DFT results

Compound; Space group; System; Functional; Remark; Result
Ge4 S1 Se3; P-1, triclinic; Li incorporated on the Ge sublattice (Li_Ge), ordered alloy, host site 2i (neighbors: 1 × S, 2 × Se, ⟨d⟩ = 2.53 Å); r²SCAN+rVV10 with HSE06 band edges + a hydrogenic model with r²SCAN's band mass; this method missed its lab check; "transition level above valence band (0/-1) 0.04 eV; transition level below conduction band (0/-1) 1.41 eV"
HfZrO4 (HZO); Cmmm, orthorhombic; Co incorporated on the Hf sublattice (Co_Hf); r²SCAN; -; "Bader charge of the Co atom (defect charge +2) 1.80 e; Bader charge of the Co atom (defect charge +1) 1.79 e; Bader charge of the Co atom (defect charge 0) 1.72 e; Bader charge of the Co atom (defect charge -2) 1.42 e; Bader charge of the Co atom (defect charge -3) 1.00 e"
polar orthorhombic Hf0.75Zr0.25O2 (space group 29) with cation-site Ga at 6.25% and compensating O vacancies on 1.56% of the O sublattice; -; unstressed, one Hf23Zr7Ga2O63 SQS, +P to −P along the lowest unconstrained path located, 32 f.u. switched; HSE06 on r²SCAN+rVV10 geometries; the saddle is unconfirmed; computed band gap (at the transition state) 5.4 eV
Al1 Ga3 P4; P-43m, cubic; Bi incorporated on the P sublattice (Bi_P), chemically ordered alloy; r²SCAN with HSE06 band edges; -; only stable charge 0.00 e
Sn at the coincidence interface of W(001) with TiN(001); -; most stable site, one solute atom per 0.80 nm², matched at 8:9 surface cells, rotated by 45°, TiN strained by -0.2% and -0.2%; r²SCAN; an idealized interface, with no sites tried inside the TiN; "shortest Sn-Ti distance from the solute 2.70 Å; shortest Sn-W distance from the solute 2.73 Å; shortest Sn-N distance from the solute 2.85 Å; Bader charge of the Sn solute -0.26 e; Voronoi volume of the Sn solute 17.1 Å³"
clean monoclinic HfO2(-111) surface; -; "surface Hf atom (bonded to 5 O, and to O of the adsorbate; 1.0 Å below the adsorbate-free surface's top heavy atom) beside intact adsorbed acetone, at a coverage of 0.76/nm²"; PBEsol ΔSCF on r²SCAN+rVV10 geometries; "its lab check passed, but had no case like this; a bond of the surface opens; less sure for a transition metal in a compound"; core-level Hf 4f7/2 binding-energy shift (relative to the substrate's own line) -0.27 eV
amorphous phase of InGaZnO4 (3 K/ps quench); -; metal atom (of those within 4 Å) whose 1s level changes most at interstitial H (charge +1); HSE06 on r²SCAN geometries; "such values missed their lab check; a learned potential made the glass; some sites include a lasting rearrangement of the glass"; "size of the quadrupole coupling C_Q of ⁷¹Ga (mean over 8 sites where that is Ga) 18.3 MHz; size of the quadrupole coupling C_Q of ⁷¹Ga (lowest of 8 sites where that is Ga) 3.4 MHz; size of the quadrupole coupling C_Q of ⁷¹Ga (highest of 8 sites where that is Ga) 34.4 MHz; scatter (1σ) of the size of the quadrupole coupling C_Q of ⁷¹Ga (over 8 sites where that is Ga) 10.3 MHz"
a-In–Ga–Zn–O with cation ratio In:Ga:Zn = 1:2:1; -; "O atom (neighbours Ga at 1.89 Å (which has 4 O), Ga at 1.93 Å (4 O), Zn at 2.04 Å (4 O), Zn at 2.12 Å (4 O); 2.56 Å from the defect) at an O vacancy holding one H (charge +1; as H on metal; the missing O was bonded to 2 Ga and 1 Zn; nearest metals Ga at 1.7 Å, Zn at 2.2 Å, Ga at 2.9 Å, Ga at 3.0 Å and Zn at 3.3 Å)"; LAK ΔSCF on r²SCAN geometries; "not checked against measurements; a learned potential made the glass; includes a lasting rearrangement of the glass; without the cell's charged background, about 0.2 eV higher per unit of positive charge"; core-level O 1s binding-energy shift (relative to its element's mean in the defect-free film) 1.12 eV